Simulation summary

- molybdenum: isotropic Eliashberg theory in r2SCAN superconducting temperature by isotropic Eliashberg theory in r2SCAN, with any correction for spin-orbit coupling 0.7 K
- Sc5GeTe4 in I4/m: r2SCAN, intrinsic part, bands filled at 300 K spin Hall conductivity in r2SCAN with the spin along its own flow 28 ħ/e S/cm, spin Hall conductivity in r2SCAN -33 ħ/e S/cm
- Na2Pt3Al9 intermetallic in Cmcm: r2SCAN volume 16.8 Å³ per atom
- Zn2GeSe4 in I-4: r2SCAN+rVV10 shear modulus 28 GPa, Young's modulus 70 GPa
- Zr10Ga3Bi3 in P-62m: the Boltzmann equation for a metal (r2SCAN, scaled by Ziman's formula, with PBEsol's spin-orbit correction) phonon-limited resistivity at 77 K by Ziman's formula in r2SCAN, with any correction for spin-orbit coupling 14.53 μΩ cm
- actinium gallium nitride (AcGaN) in R-3m: r2SCAN+rVV10 density 8.23 g/cm³, energy above competing phases -22 meV/atom, cohesive energy 4.98 eV/atom, states at Fermi level 0.05 per eV per atom
- gold silicide (AuSi) in Cmcm: PBEsol volume 21.7 Å³ per atom
- CuHg2AlTe4 in I-4, temperature: 600, bands: hse06, carriers: electrons, doping: 19: phonons at Γ and the response to a field (r2SCAN+rVV10) static permittivity, as AMSET was given it 16.9, polar phonon's effective energy 12 meV